DFT results

formula  space group  system  functional  remark  result
amorphous In-Ga-Zn oxide (In:Ga:Zn = 5:1:3)  -  O atom (neighbours Zn at 2.05 Å (which has 5 O), Zn at 2.21 Å (4 O), In at 2.23 Å (6 O), In at 2.37 Å (6 O); 2.5 Å from the defect) at interstitial H (charge 0; as H on metal; nearest metals Zn at 1.7 Å, In at 2.2 Å, Zn at 2.6 Å, Ga at 3.0 Å and Ga at 3.2 Å)  HSE06 on r2SCAN geometries  a learned potential made the glass; the structure isn't a minimum in HSE06; this form is never the stable one in HSE06  spin-up minus spin-down s-electron count in the atomic PAW sphere 0.005 electrons; p-orbital spin population in the atom's PAW sphere 0.135 electrons
gas-phase reaction [Be(OiPr)2]2 → 2 Be(OiPr)2  -  -  a collision-limit estimate on ωB97M-V//PBE0-D3(BJ)  not checked against measurements  log10 of an upper bound on the high-pressure rate constant in s⁻¹ at 200 °C -4.7; log10 of an upper bound on the high-pressure rate constant in s⁻¹ at 300 °C -0.1; log10 of an upper bound on the high-pressure rate constant in s⁻¹ at 400 °C 3.2
interstitial F atom beneath the TaSi₂(10-12) surface with Si termination  -  1.0 F atoms/nm², most stable site up to 2.15 Å deep  BEEF-vdW on rescaled rev-vdW-DF2 geometries  the same calculation in rev-vdW-DF2 missed its lab check on pure metals; a host atom moved far off its site  formation energy of absorbed fluorine from HF(g) with ½ H₂(g) as byproduct (negative means exothermic) 2.17 eV; energy relative to the F adatom 3.36 eV
*MoOCl → *MoO + *Cl on Mo₅Si₃(110) (Si-terminated)  -  -  RPBE//rev-vdW-DF2  no saddle, and the path may rise further  barrier along the proposed path, relative to the adsorbed reactant 0.14 eV
wurtzite AlN doped with 8.33% In on the cation sites, with the dopants aligned in continuous columns along the c axis  -  stress-free, Al44In4N48 cell, single domain  DFT (PBEsol)  not checked against measurements  piezoelectric modulus e33 1.49 C m⁻²; piezoelectric modulus e31 -0.63 C m⁻²; piezoelectric modulus e15 -0.36 C m⁻²; e31,f -1.07 C m⁻²
the gas-phase reaction Mn(mmp)2 → Mn(mmp) + mmp  -  mmp: 1-methoxy-2-methyl-2-propoxo  a collision-limit estimate on PBE0-D3(BJ)  not checked against measurements  log10 of an upper bound on the high-pressure rate constant in s⁻¹ at 200 °C -23.2; log10 of an upper bound on the high-pressure rate constant in s⁻¹ at 300 °C -15.4; log10 of an upper bound on the high-pressure rate constant in s⁻¹ at 400 °C -10.0
Si nitride Si-N bond cleavage by HF + H₃O⁺ (Si(NHSiH₃)(NH₂)₂-NH₂ cluster, water as solvent)  -  3 further explicit waters, etchant at 1 mol/L, its parts already together, associative path  LC-ωPBE-D3(BJ)/SMD//B3LYP-D4  this method missed its lab check; in ωB97M-V/SMD it lies below a neighboring minimum, so is no barrier from that side  Gibbs free energy of TS2 (2 H transfers) relative to the separated reactants at 25 °C -65.0 kJ/mol
N on O's site in amorphous In-Ga-Zn oxide (In:Ga:Zn = 1:4:1)  -  at an O site originally bonded to Ga at 1.81 Å, Ga at 1.91 Å, In at 2.12 Å  HSE06 hybrid DFT  a learned potential made the glass; not checked against measurements, and a related check on crystals missed; one site in one model  (+1/-1) level relative to the valence band maximum 1.70 eV
rhombohedral Sc₇Cl₁₂  R-3, #148  -  optB88-vdW//rev-vdW-DF2  not checked against measurements; has imaginary modes; its phonons are doubtful; open d shells are described poorly without a U  Gibbs free energy of formation at 200 °C from solid Sc and Cl₂ gas at 1 bar (harmonic approximation) -1.791 eV atom⁻¹; Gibbs free energy of formation at 300 °C from solid Sc and Cl₂ gas at 1 bar (harmonic approximation) -1.740 eV atom⁻¹; Gibbs free energy of formation at 400 °C from solid Sc and Cl₂ gas at 1 bar (harmonic approximation) -1.689 eV atom⁻¹
an isolated pair of neutral Te atoms  -  lowest electronic state found, the interaction energy over the bare nuclei's repulsion  scalar-relativistic r2SCAN  not checked against measurements  Coulomb screening function at an internuclear distance of 0.35 Å 0.0879; Coulomb screening function at an internuclear distance of 0.4 Å 0.0705; Coulomb screening function at an internuclear distance of 0.45 Å 0.0573; Coulomb screening function at an internuclear distance of 0.5 Å 0.0471; Coulomb screening function at an internuclear distance of 0.6 Å 0.0319; Coulomb screening function at an internuclear distance of 0.7 Å 0.0220
SiMe3(OMe) adsorbed on fluorinated α-Al2O3(0001), with 15.3 bridging F per nm²  -  coverage 0.73 per nm², intact  r2SCAN+rVV10  -  slab deformation energy 0.01 eV; molecular deformation energy on adsorption 0.01 eV; interaction energy of adsorbate and substrate frozen in their adsorbed geometries -0.44 eV; nonlocal dispersion contribution to the adsorption energy -0.31 eV
Ru(CH₂CHCHCH)(a) → Ru(a) + CH₂CHCHCH(a) on the (10-11) face of ruthenium  -  -  optB88-vdW//rev-vdW-DF2  the same calculation in rev-vdW-DF2 missed its lab check; the barrier may be too low, as DFT didn't follow the whole path  reaction barrier measured from the adsorbed reactant 0.72 eV
zinc(II) oxide  -  point defect Cd_Zn, neutral, averaged over directions  PBEsol (partly with r2SCAN force constants) + T-matrix and Boltzmann transport  the same calculation in r2SCAN missed its lab check  lattice thermal conductivity (LTC) with 1 × 10^17 defects/cm^3 at T = 300 K 46.3 W/(m K); lattice component of the thermal conductivity at 300 K with 1 × 10¹⁸ defects per cm³ 46.0 W/(m K); κ_lat(300 K) at a defect concentration of 1×10¹⁹ cm⁻³ 43.3 W/(m K); lattice thermal conductivity at 300 K for a defect concentration of 1 × 10²⁰ cm⁻³ 33.0 W/(m K); lattice thermal conductivity (LTC) with 1 × 10^21 defects/cm^3 at T = 300 K 17.1 W/(m K)
α-cristobalite SiO2(101) with 4.9 single silanols per nm²  -  C atom (in C12H15HfO; bonded to H, 2 C and Hf; one of 8 alike) of the adsorbed product of the step O-Hf(MeCp)2(OMe)* + H2O → O-Hf(MeCp)2(OH)* + MeOH (earlier: Hf(MeCp)2Me(OMe) binds at O-H and loses Me as CH4), coverage 0.61 per nm²  PBEsol ΔSCF on r2SCAN+rVV10 geometries  not checked against measurements; the product may have lower forms  core-level C 1s binding-energy shift (relative to C bonded to H, 2 C and Hf in gaseous Hf(MeCp)2Me(OMe), 1.42, 1.42 and 2.50 Å from its heavy neighbours) 0.42 eV
Heusler Cu2ZrAl  Fm-3m  -  PBEsol + Boltzmann transport  the same calculation in r2SCAN missed its lab check  electron mean free path at 295 K, ρλ/ρph 6.95 nm; electronic mean free path at 295 K, weighted by contribution to the current 7.08 nm
As in place of Si at the B20 CoSi(001) ∥ O-terminated α-quartz SiO₂(0001) coincidence interface  -  most stable site, one solute atom per 1.54 nm², matched at 8:7 surface cells, rotated by 0°, SiO2 strained by 2.9% and 1.8%  r2SCAN meta-GGA  an idealized interface, with no sites tried inside the SiO2; the partner has distorted; the host has moments that may be an artifact; the interface was relaxed in a higher electronic state  nearest Co neighbour distance from the As solute 2.33 Å; nearest Si neighbour distance from the As solute 2.62 Å; nearest O neighbour distance from the As solute 2.98 Å; As solute charge from Bader analysis -0.18 e; Voronoi volume VV of solute As 17.5 Å³
cubic titanium mononitride  Fm-3m, #225  Al diffusing by the vacancy mechanism, on Ti's site, paired with a vacancy of Ti, rich limits set by the pure elements or spontaneous vacancies, ignoring other compounds  PBEsol on r2SCAN geometries  the same calculation in r2SCAN missed its lab check; diffusion in real samples may be far faster  Ea for diffusion, equilibrium cv, Ti-rich 6.36 eV; Ea for diffusion, equilibrium cv, N-rich 3.82 eV
bilayer of a-Al₂O₃ on top of a-In₃GaZn₂O₈  -  Ga atom (bonded to 5 O at 1.85 to 2.01 Å; 1.9 Å from the defect's centre; 0.8 Å into the amorphous In3GaZn2O8 from the interface) at an O vacancy (charge +2; 0.1 Å into the amorphous In3GaZn2O8 from the interface) in a stack  HSE06 hybrid DFT  one small model of the interface; includes a wider rearrangement of the stack; atoms move off their sites  Ga IAO charge (ground state) 1.12 e
cubic gold  Fm-3m, #225  glide on (001) with slip vector 1/2[110]  LDA on r2SCAN geometries  not checked against measurements  unstable SFE with out-of-plane relaxation only 363 mJ/m²
the product complex of the gas-phase protolysis Ir(CH2CHCH2)(CO)3 + HCOOH → Ir(HCOO)(CO)3 + CH3CHCH2  -  singlet  PBE0-D3(BJ)//ωB97X-D3(BJ)  not checked against measurements  relative enthalpy at 298 K (vs. separated reactants) -58.5 kJ/mol
CO2 adsorbed on amorphous Si3N4 with 4.3 NH2 and 4.3 NH per nm²  -  coverage 0.86 per nm², intact  r2SCAN+rVV10  one small patch, and a learned potential made the glass; the surface is metastable, as it has a lower form; at best metastable, as a reacted form is lower in r2SCAN+rVV10  Q_Bader(adsorbate), net -0.05 e; E_vac(after adsorption) − E_vac(before adsorption) 0.14 eV
Al(CH₂CHCH₂)(C₂H₅)/IrAl(110) with mixed Al/Ir termination  -  -  rev-vdW-DF2  -  shortest Al–Ir bond length between adsorbate and surface 2.54 Å; nearest-neighbor distance from adsorbate Al to surface Al 2.60 Å; shortest C–Al bond length between adsorbate and surface 2.34 Å; shortest C–Ir bond length between adsorbate and surface 2.20 Å; longest Al-C bond length in the adsorbate 2.18 Å; longest carbon-carbon bond length in the adsorbate 1.53 Å
amorphous In₂O₃ (a-In₂O₃)  -  O atom (bonded to 4 In; 3.12 Å from the defect) at an O vacancy (charge 0; the missing O was bonded to 3 In; nearest metals In at 1.9 Å, In at 2.4 Å, In at 3.1 Å, In at 3.7 Å and In at 3.8 Å)  HSE06 on r2SCAN geometries  such values missed their lab check; a learned potential made the glass; the structure isn't a minimum in HSE06; it may ionize in a larger cell; includes a lasting rearrangement of the glass  ¹⁷O quadrupolar coupling constant C_Q -3.03 MHz
polar orthorhombic (Pca21) ZrO2 with Sm on 18.8% of the cation sites and compensating vacancies on 4.69% of the O sites  -  stress-free, one quasi-random Zr26Sm6O61 cell  HSE06 hybrid DFT  the polar phase is strongly distorted; linear only in small fields  orientationally averaged static dielectric constant, clamped cell 29.9; κ along the long axis a (static, fixed strain) 22.6; εb at fixed strain (static) 28.6; static k value along the polar c axis at fixed strain 38.6
hexafluorobutadiene adsorbed on bare anatase TiO2(101)  -  coverage 0.86 per nm², intact  r2SCAN+rVV10  not checked against measurements; at best metastable, as a reacted form is lower in r2SCAN+rVV10  ΔE_ads (negative means binding) -0.86 eV
HCOO(ads) on Ni(111)  -  0.85 nm² cell  RPBE//rev-vdW-DF2  not checked against measurements  average formation energy ΔE_form per adsorbed species at 8.3 adsorbates/nm², with gaseous H₂O, CH₄ and H₂ as references 2.49 eV; average formation energy ΔE_form per adsorbed species at 9.4 adsorbates/nm², with gaseous H₂O, CH₄ and H₂ as references 2.74 eV
W  Im-3m  Be on W's site  r2SCAN + defect scattering theory  spin-orbit coupling would change it  Δρ0/c in the dilute limit 8.92 μΩ cm per at.%
cyclo[C(O)CCHCHCH] adsorbed on Cu(111)  -  -  RPBE//rev-vdW-DF2  the same calculation in rev-vdW-DF2 missed its lab check  formation energy E_f with respect to gaseous H₂O, CH₄ and H₂ 9.44 eV
the reaction MoF6* → MoF5* + F* on Mo(110) precovered with 5.3 CH3 per nm²  -  1.12 nm² cell  r2SCAN+rVV10//rev-vdW-DF2  the same calculation in rev-vdW-DF2 missed its lab check on clean surfaces' barriers; the barrier may be too high, as the path starts above the reactants' lowest state  reaction barrier measured from the adsorbed reactant 0.31 eV; apparent activation barrier, referenced to the gas-phase reactant -2.88 eV
TiC  Fm-3m  randomly placed Cl atoms on C sites, 12.0 per 100 lattice sites, or 24% of the C sites, atoms at rest, averaged over directions  PBEsol + Kubo-Greenwood  not checked against measurements  residual resistivity ρ0 132 uOhm cm; ρ_res/c (c = defect concentration) 11 μΩ cm per % of sites
*CH₃I → *CH₃ + *I on Al₃Ti(110) (Al-terminated)  -  -  harmonic transition-state theory on rev-vdW-DF2  this method missed its lab check on barriers  log10(k1/s⁻¹), forward step, T = 200 °C 7.1; log10(k1/s⁻¹), forward step, T = 300 °C 8.0; log10(k1/s⁻¹), forward step, T = 400 °C 8.7; log10 of the backward rate constant in site⁻¹ s⁻¹ at 300 °C and unit coverages -3.6; log10 of the reaction probability per gas-surface collision at 300 °C -3.3
transition state of the gas-phase oxidative addition Ru(PhEt) + CH3OH → RuH(CH3O)(PhEt)  -  singlet path; PhEt: ethylbenzene  ωB97X-D3(BJ)  -  absolute frequency of the imaginary mode 1111 cm⁻¹; d(Ru–C) of the additional bond between the reactants 2.32 Å; Ru-C Mayer bond order (extra bond between the reactants) 0.26; d(Ru–H) of the additional bond between the reactants 1.88 Å; Ru-H Mayer bond order (extra bond between the reactants) 0.24; Hirshfeld charge of the first reactant fragment 0.08 e